Ba5Sn2Bi5 (C2/m)
functional: r2SCAN+rVV10
enthalpy of formation: -0.88 eV atom⁻¹

Tl3Mg2SbTe6 (C2/m)
functional: r2SCAN+rVV10
electric field gradient Vzz at Mg: 0.15 ×10²¹ V/m²
EFG asymmetry parameter η at the Mg site: 0.86
Mg NQCC (absolute value): 0.722 MHz
highest Mg NQR frequency: 0.195 MHz
electric field gradient Vzz at Sb: -1.78 ×10²¹ V/m²
EFG asymmetry parameter η at the Sb site: 0.06